[HSE06 ΔSCF on r2SCAN geometries] glassy InGaZnO4, Ga atom (with a share of the trapped electrons; neighbours O at 1.84, 1.97 and 2.02 Å; nearest metal Zn at 2.58 Å; 1.48 Å from the defect) at an O vacancy holding one H (charge -1; as H on metal; the missing O was bonded to 1 In and 2 Ga; nearest metals Ga at 1.5 Å, Zn at 1.6 Å, Zn at 2.3 Å, Ga at 2.5 Å and Ga at 3.0 Å) (remark: not checked against measurements; a learned potential made the glass; metals trap two of the electrons, and in HSE06 such forms are almost never as stable as charge +1; without the cell's charged background, about 0.2 eV higher per unit of positive charge): Ga 2p XPS binding energy shift vs. the mean over Ga atoms in the defect-free film = -0.55 eV
[rev-vdW-DF2//r2SCAN+rVV10] amorphous Si2N2O surface model with NH2, OH and NH groups at respective areal densities of 1.7, 3.4 and 3.4 nm⁻², reaction O-H* + HfCp(NMe2)3 → O-Hf(NMe2)3* + CpH (HfCp(NMe2)3 = (cyclopentadienyl)tris(dimethylamido)hafnium), 1.18 nm² cell (remark: r2SCAN+rVV10 missed its lab check on barriers; its edge-sharing tetrahedra may be unusually reactive; one patch of a glass that a learned potential made; the slab has a lower form): activation barrier relative to the adsorbed state = 0.96 eV, apparent activation energy relative to the separated reactants = 0.09 eV
[PBEsol] amorphous SiO2 with 4.1 OH per nm², band of the antisymmetric Si-O stretch of O bonded to two Si (one mode per cell) at the reacting site after the step O-H* + Si2Cl6 → O-Si(SiCl3)Cl2* + HCl (SiCl3 = trichlorosilyl), 1.5 nm² cell (remark: not checked against measurements; one small patch, and a learned potential made the glass; the product may have lower forms): infrared intensity per cell for polarization perpendicular to the surface = 350 km/mol
[RPBE//rev-vdW-DF2] Al(CH3)Cl2(a) → Al(CH3)Cl(a) + Cl(a) on IrAl(110)-Al/Ir (remark: this method puts whole depositions too far uphill): ΔE_r (each adsorbed species calculated separately) = 0.03 eV
[PBEsol] periodic stack of TiO2 and SnO2 (100) layers sharing one rutile lattice, 5 and 1 cation planes in turn, stress-free, space group P2, the ideal rutile cell's axes (remark: the same calculation in PBEsol on the r2SCAN+rVV10 structure missed its lab check; the rutile cell can't hold a distortion that may lower it): clamped-ion permittivity ε_∞,a = 6.48, relative permittivity at optical frequencies for E ∥ b = 6.65, optical dielectric constant along the c axis = 7.76
[ωB97M-V//ωB97X-D3(BJ)] gaseous RuI2(CO), name: carbonyldiiodoruthenium (remark: the singlet is spin-contaminated, so the true gap may differ much): singlet energy relative to the triplet (without ZPE) = 0.25 eV
[RPBE] Al substituting for Sc at the Al3Sc(111)/N-terminated TiN(111) coincidence interface, one antisite atom per 0.87 nm², matched at 1:4 surface cells, rotated by 0°, TiN strained by -3.4% and -3.4% (remark: the same calculation in r2SCAN missed its lab check; an idealized interface, with no sites tried inside the TiN; the conductor would break within itself first): Rice–Wang ΔW per antisite atom segregated to the TiN fracture surface (negative if embrittling) = -0.93 eV
[optB88-vdW//rev-vdW-DF2] CH3CHC* dissociation to CH2CHC* + H* at the (111) surface of rhodium (remark: the same calculation in rev-vdW-DF2 missed its lab check): barrier height from the adsorbed reactant to the transition state = 0.80 eV
[rev-vdW-DF2] (0001)-oriented α-Al2O3 with a hydroxylated surface (15.3 bridging OH sites/nm²), ordered monolayer of the aminosilane C16H21NSi (O-H* + R-SiMe2(NMe2) → O-SiMe2R* + HNMe2, R = biphenyl-4-yl), 2.04 molecules per nm², 2 per cell (remark: this kind of calculation missed its lab check; such tilts were far too large): average angle between the molecular tails and the surface normal = 53.5 degrees
[r2SCAN+rVV10] porous organosilicate glass (SiCOH) with two methyl groups to three Si (modelled as Si27C18O45H54), one Cl2 molecule, at one cell's lowest site, centred 2.5 Å from the nearest atom of the undisturbed glass, closest contact Cl to H 2.86 Å (remark: not checked against measurements; the glass is a bond-switching model; for the intact gas, which may also react with the glass): E(host + dissolved gas) − E(host) − E(free gas) = -0.49 eV, zero-point energy correction to the solution energy = 0.02 eV
[PBEsol ΔSCF on HSE06 geometries] HfO2 layer on the (001) surface of silicon, Hf atom (bonded to 5 O at 1.98 to 2.08 Å; 2.7 Å into the amorphous HfO2 from the interface) in a stack (remark: atoms' shifts narrowly missed their lab check; one small model of the interface; the frozen core made Hf's shifts 21% too large in test molecules): Hf 4f core-electron binding energy shift (ΔCEBE), with the a-HfO2 interior average set to zero = -0.53 eV, initial-state shift ΔE_B of the Hf 4f level relative to its mean in the interior of the amorphous HfO2 = -0.48 eV, final-state (relaxation) component of the Hf 4f chemical shift referenced to the mean peak position inside the amorphous HfO2 = -0.05 eV
[ωB97M-V//ωB97X-D3(BJ)] gas-phase electron-impact dissociative ionization Mo(SiH3)F5 + e⁻ → Mo(SiH3)F4⁺ (rearranged) + F + 2e⁻ (remark: not checked against measurements): thermodynamic threshold energy at 0 K = 10.83 eV
[PBEsol + Boltzmann transport with a constant mean free path] CuSiZr (Pnma, No. 62), r2SCAN structure, axes b < a < c (remark: not checked against measurements): transverse orbital magnetoresistance ratio averaged over three axes for field times mean free path of 100 T nm = 1.6 %, transverse orbital magnetoresistance ratio averaged over three axes for field times mean free path of 1000 T nm = 44 %, longitudinal orbital magnetoresistance Δρ/ρ at Bℓ = 100 T nm, averaged over three axes = 1.0 %, longitudinal orbital magnetoresistance Δρ/ρ at Bℓ = 1000 T nm, averaged over three axes = 26 %
[a collision-limit estimate on CCSD(T)//PBE0-D3(BJ)] the gas-phase reaction BMe2(OtBu) → BMe2 + OtBu (remark: not checked against measurements): upper-limit estimate of log10(k_∞ / s⁻¹) at T = 200 °C = -42.7, upper-limit estimate of log10(k_∞ / s⁻¹) at T = 300 °C = -31.8, upper-limit estimate of log10(k_∞ / s⁻¹) at T = 400 °C = -24.1
[r2SCAN+rVV10] fluorinated (-111) surface of monoclinic HfO2 with 18.3 F atoms per nm², etch step *HfF5 + *O + HF(g) + HF(g) → *HfF5-F + *O-H + HF(g) (HF splitting its H-F bond over HfF5 and O, with a second HF as the proton's relay), 1.31 nm² cell (remark: other bonds change too; the surface is metastable, as it has a lower form): ZPE correction to the activation energy from the adsorbed state = -0.10 eV, ZPE correction to the transition-state energy (vs. separated reactants) = 0.06 eV
[vdW-DF2] N2O adsorption complex on clean Ta(110), coverage 0.81 per nm², intact (remark: at best metastable, as a reacted form is lower in r2SCAN+rVV10): length of the shortest adsorbate-to-surface N-Ta bond = 2.11 Å
[RPBE//r2SCAN+rVV10] β-ZrF4 (-111) surface, reaction Zr* + 4 F* → Zr vacancy + ZrF4(g) at a top Zr atom (originally bonded to 6 F), 1.80 nm² cell (remark: not checked against measurements): desorption energy of the volatile etch product = 0.52 eV
[r²SCAN] tetragonal (P42/nmc) ZrO2:Al with Al at a cation-site fraction of 6.25% and compensating V_O at an O-site fraction of 1.56%, clamped to the polar phase's (001) plane at -3% biaxial strain, in its own lowest orientation, one quasi-random Zr30Al2O63 cell (remark: the same calculation in r2SCAN+rVV10 missed its lab check; the tetragonal cell is distorted, and is tetragonal only on average): mean strain-clamped static permittivity, electronic plus ionic = 35.3, out-of-plane static k value at fixed strain (4-fold axis perpendicular to the film plane) = 18.6, lowest eigenvalue of the clamped static dielectric tensor = 18.5, intermediate principal value of the clamped static dielectric tensor = 40.1, largest principal static ε_r at constant strain = 47.2
[ωB97X-D3(BJ)] the gas-phase silylation MoO2Cl2 + SiHCl3 → MoO2(SiCl3)Cl + HCl (remark: a species has a lower, rearranged form): reaction entropy change ΔS at 298 K and a pressure of 1 bar = -8.4 J/(mol K), ΣZPE(products) − ΣZPE(reactants) = -7.4 kJ/mol
[transition-state theory on optB88-vdW//r2SCAN+rVV10] bare W(110), tetrakis(dimethylamido)hafnium adsorbed on a full inhibitor layer of trimethoxy(propyl)silane (bound by Si(nPr)(OMe)3 → SiC5H13O2* + CH2O* + ½ H2; 2.0 per nm²), less one molecule per cell,, 1.48 nm² cell, gas at 10 Pa (remark: not checked against measurements; the reference layer relaxed to a lower form; with estimated vibrations): log10 θ_mol,eq (fractional, non-reactive) at 250 °C = -0.7
[transition-state theory on r2SCAN+rVV10] LaF3(0001) slab, ligand transfer F* + Si(CH3)4 → CH3* + SiF(CH3)3, which hands CH3 to a top La atom (originally bonded to 9 F), 1.33 nm² cell (remark: this method missed its lab check on barriers): log10(rate/s⁻¹) per free site, from the gas at 1 Torr and 150 °C = -18.9, log10(rate/s⁻¹) per free site, from the gas at 1 Torr and 250 °C = -15.1, log10(rate/s⁻¹) per free site, from the gas at 1 Torr and 350 °C = -12.5, log10 of the first-order rate constant in s⁻¹ for reaction of the adsorbed reactant at 150 °C = -12.9, log10 of the first-order rate constant in s⁻¹ for reaction of the adsorbed reactant at 250 °C = -8.2, log10 of the first-order rate constant in s⁻¹ for reaction of the adsorbed reactant at 350 °C = -4.9
[collision-limit rate theory on r2SCAN-D4//ωB97X-D3(BJ)] gas-phase ligand exchange ScCp3 + AlH3 → ScHCp2 + AlH2Cp (remark: not checked against measurements; no saddle was found, and the real rate may be far lower; the pair may be trapped as a complex): upper bound on log10 k_HPL at 100 °C (k in cm³/molecule/s) = -10.3, upper bound on log10 k_HPL at 200 °C (k in cm³/molecule/s) = -9.7, upper bound on log10 k_HPL at 300 °C (k in cm³/molecule/s) = -9.4, upper bound on log10 k_HPL at 400 °C (k in cm³/molecule/s) = -9.3
[PBEsol ΔSCF on r2SCAN+rVV10 geometries] bare Al(111), Si atom (in ClH2Si; bonded to 2 H and Cl, and to Al of the surface) of reacted SiH2Cl2 (split into ClH2Si (on Al) and Cl (on Al)), coverage 0.91 per nm² (remark: not checked against measurements; other products may be lower): Si 2p3/2 core-level shift (CLS) referenced to Si with 2 H and 2 Cl neighbors in the free SiH2Cl2 molecule, with the adsorbate-free substrate's work function added = -4.27 eV
[r2SCAN on r2SCAN+rVV10 geometries] Ru(0001) with a quarter monolayer of atomic oxygen adsorbed at hcp hollows in a (2×2) arrangement, O atom (bonded to 3 Ru of the surface) of adsorbed atomic O, coverage 0.99 per nm² (remark: a bond of the surface opens): ground-state Bader charge of O = -0.84 e, Bader charge on O in the core-hole state, including the charge of the hole = -0.64 e, screening electrons gained by the adsorbate with the core hole (Bader count, which overstates charge transfer) = 0.80
[LDA] polar orthorhombic (Pca21) ZrO2 with In on 6.25% of the cation sites and compensating vacancies on 1.56% of the O sites, (001) film at -2% biaxial strain, one quasi-random Zr30In2O63 cell, single domain, axis 1 the long one and 3 along the polarization as counted from fluorite (remark: not checked against measurements): stiffness matrix element C44 = 82 GPa, stiffness matrix element C55 = 91 GPa, stiffness matrix element C66 = 129 GPa
[CCSD(T)//PBE0-D3(BJ)] the gas-phase reaction GaMe(NMe2)2 → Ga(NMe2)2 + Me (remark: not checked against measurements): bond dissociation enthalpy (BDE) at 298 K = 325.8 kJ/mol
[LAK on r2SCAN geometries] amorphous In-Ga-Zn oxide (In:Ga:Zn = 5:1:6), O atom (bonded to 1 In and 3 Zn; 3.33 Å from the defect) at interstitial H (charge -1; as H on metal; nearest metals In at 1.9 Å, Zn at 1.9 Å, Zn at 3.0 Å, In at 3.1 Å and In at 3.3 Å) (remark: such values missed their lab check; a learned potential made the glass; usually not the lowest form at this charge): ¹⁷O quadrupole coupling C_Q (eQV_zz/h) = 3.46 MHz
[optB88-vdW//rev-vdW-DF2] the reaction TiCpCl3* + H* → TiCl3* + CpH* on Si-terminated C49-TiSi2(021) (axes a < c < b) (remark: the same calculation in rev-vdW-DF2 missed its lab check; only an estimate, as no saddle converged): ΔE‡ from the separately adsorbed reactants = 1.41 eV
[r2SCAN+rVV10] a 5-layer stack of WSe2 in AbA CaC BcB CbC BcB stacking, sites lettered from the bottom, anions in capitals (remark: not checked against measurements): interlayer binding energy per interface = 22.21 meV Å⁻², electrostatic potential difference (vacuum above minus vacuum below) = 96.5 mV, out-of-plane 2D polarization (positive upward) = 0.854 pC/m
[ωB97M(2) with measured sublimation enthalpies] the reaction MoO2Cl2(g) + 3 HCOOH(g) → Mo(s) + 3 CO2(g) + 2 HCl(g) + 2 H2O(g) (remark: the same calculation in ωB97M-V missed its lab check): Δ_rH(298 K) = -0.65 eV
[LDA] Pca2₁ HfO2 with Gd on 12.5% and Nb on 12.5% of the cation sites, stress-free, one quasi-random Hf24Gd4Nb4O64 cell: mean strain-clamped static permittivity, electronic plus ionic = 23.9, static dielectric tensor component ε_11 at fixed strain, with 1 along the long axis a = 21.1, ε_22^S (static) = 26.6, clamped static relative permittivity along the polar axis c = 24.0
[LAK] B4Os5Sc2 (Pbam, No. 55), r2SCAN structure, axes c < a < b: (ρ₀λ)_a, constant mean free path = 127 ×10⁻¹⁶ Ω m², ρ₀λ product along b (constant mean free path approximation) = 47.2 ×10⁻¹⁶ Ω m², (ρ₀λ)_c, constant mean free path = 64.6 ×10⁻¹⁶ Ω m², ρ×λ figure of merit (constant mean free path, from the isotropic average of the conductivity tensor) = 67.3 ×10⁻¹⁶ Ω m²